With PBEsol on r²SCAN geometries, we obtain for Au solute in orthorhombic rhodium silicide (Pnma, #62) (element-rich limits at μi = μi(pure element) or where a vacancy formation energy reaches zero, other compounds neglected) (remark: the same calculation in r2SCAN missed its lab check; this route is in doubt) an equilibrium activation energy of diffusion by Rh vacancies, from its most stable site (Rh-rich) of 5.71 eV and an equilibrium activation energy of diffusion by Rh vacancies, from its most stable site (Si-rich) of 3.84 eV. Calculations on Cr solute in cubic rhodium aluminide (Pm-3m, #221) (element-rich limits at μi = μi(pure element) or where a vacancy formation energy reaches zero, other compounds neglected) with optB86b-vdW on r²SCAN geometries (remark: the same calculation in r2SCAN missed its lab check; this route is in doubt) yield an equilibrium activation energy of diffusion by Rh vacancies, from its most stable site (Rh-rich) of 7.17 eV and an equilibrium activation energy of diffusion by Rh vacancies, from its most stable site (Al-rich) of 3.30 eV.